First-principles data

compound	case	functional	remark	result
a C vacancy near the interface of nitrided SiO2 on the polar faces of 4H-SiC	0.8 Å into the 4H-SiC from interface 2, the C face, (000-1), of 4H-SiC against nitrided SiO2, at a site bonded to 1 O + 3 Si	r2SCAN	one site in one model; the defect moves or rebonds away from this site; the same calculation in HSE06 missed its lab check	effective correlation energy U (charge +1) 0.04 eV
V_As defect in the interface region of HfO₂ on GaAs(110)	interface 1 (HfO₂ on the upper (110) face of GaAs), 0.9 Å into GaAs, bonded to 3 Ga + 1 Hf	TASK	one site in one model; includes a wider rearrangement of the stack; the defect moves or rebonds away from this site; not converged with the cell's size; the same calculation in HSE06 missed its lab check	effective correlation energy U (charge -1) 0.51 eV; effective correlation energy U (charge -2) -0.27 eV